First-principles data

- Ta₂CN [P4/mmm, No. 123]: DFT-PBEsol atomic volume 10.7 Å³ per atom